LaAg2 (011) (#74), outermost layer Ag, subsurface LaAg; r²SCAN; average surface stress (fxx + fyy)/2 (positive in tension) 0.5 N/m